Calculated properties

With r2SCAN, we obtain for CaHOF [R3m] (+1.6% biaxial strain in the (0001) plane) a strain energy of 2.786 meV atom⁻¹ and an average of the two in-plane principal stresses (tension taken as positive) of 2.004 GPa.
Calculations on MgHg2Zn5Te8 [P3m1] with r2SCAN yield a volumetric mass density of 5.962 g/cc, a ⟨dNN⟩ of 2.679 Å, an a of 4.426 Å, a c of 29.11 Å and a mean distance between the tellurium site and the 4 closest atoms of 2.719 Å.
Calculations on PdIrGe [P6_3mc] with optB88-vdW yield a formation enthalpy of -0.15 eV atom⁻¹.
Calculations on TiRuNiAl [F-43m] (on the lattice of TiFeNiAl) with PET-OMat-S (machine-learned potential) yield a lowest zone-center optical phonon frequency (negative if imaginary) of 218.0 cm^-1.
Calculations on SnGe4Si [P3m1] with LDA (remark: doubtful: it includes the strain energy of another functional's geometry) yield a formation enthalpy of 0.06 eV atom⁻¹.
Calculations on KLiTlTaSe4 [I222] with r2SCAN yield a lowest zone-center optical phonon frequency (negative if imaginary) of 17.60 cm^-1, a mean clamped-ion dielectric constant of 5.681 and a mean long-wavelength refractive index of 2.384.
With HSE06, we obtain for Ge7S2Se2Te3 [C2/m] a volume of 23.7 Å^3/atom.
With PET-OMAD-S (machine-learned potential), we obtain for PbPtWO6 [P312] a bulk elastic modulus of 102 GPa.
With r2SCAN, we obtain for NaScS2 [P-3m1] a formation enthalpy of -2.00 eV atom⁻¹.
Calculations on AlSiTe [R-3m] with OFR2 (remark: doubtful: it includes the strain energy of another functional's geometry) yield a formation enthalpy of -0.28 eV atom⁻¹.
With HSE06, we obtain for CdYAuGa [F-43m] a computed band gap Eg of 0.00 eV.
Calculations on NaHgSbO4 [I-4] with MACE-MPA-0 (machine-learned potential) (remark: doubtful: it relaxed to a cell whose proportions differ from the given one's by over 8%) yield a volume of 19.5 Å^3/atom.
With PET-MAD-S 1.6 (machine-learned potential), we obtain for Ir6SiGe [I-42m] (+0.75% uniaxial strain along [001]) (remark: without LO-TO splitting) a highest optical phonon frequency at Γ of 374 cm^-1.
With LDA, we obtain for TaNbC2 [Pmmn] a D(E) averaged from about 0.2 eV below to about 0.2 eV above EF of 0.333 states/eV per atom.
With r2SCAN, we obtain for KLi2F3 [Immm] (+1.6% biaxial strain in the (010) plane, other dimensions held) (remark: without LO-TO splitting) a highest optical phonon frequency at Γ of 464 cm^-1.
Calculations on Hf2TiSiO8 [I-4m2] with r2SCAN yield a bulk elastic modulus of 229 GPa.
Calculations on CdHfN2 [R-3m] (-0.8% biaxial strain in the (0001) plane) with r2SCAN+SOC yield a strain energy of 2.339 meV atom⁻¹ and an average of the two in-plane principal stresses (tension taken as positive) of -3.739 GPa.
Calculations on SrPb5Te6 [C2/m] (+4.5% biaxial strain in the (010) plane) with PBEsol yield a volume of 35.9 Å^3/atom.
With rMS-RPBEl, we obtain for Ni4Sn5Ge3 [P-43m] (+2.4% uniaxial strain along [001]) a computed band gap Eg of 0.00 eV.
Calculations on cubic CaHfF6 with HSE06 yield a computed band gap Eg of 9.53 eV.
With SOGGA, we obtain for YNb2Ru3 [P4/mmm] a volume of 16.6 Å^3/atom.
Calculations on Mg3Zr2 [R-3m] with SevenNet-l3i5 (machine-learned potential) yield a second-order elastic constant C44 of 16.59 GPa, a Voigt-Reuss-Hill Poisson ratio ν_VRH of 0.354, a longitudinal wave velocity of the polycrystalline aggregate of 4.269 km/s, a transverse sound velocity vt of the polycrystalline aggregate of 2.031 km/s and a Debye temperature from elastic constants of 237.3 K.
Calculations on TaCu3Zn2 [P4/mmm] with HISS yield a D(E) averaged from about 0.4 eV below to about 0.4 eV above EF of 0.317 states/eV per atom.
Calculations on Li2Sr2PSb [P-6m2] with r2SCAN yield a computed band gap Eg of 1.36 eV.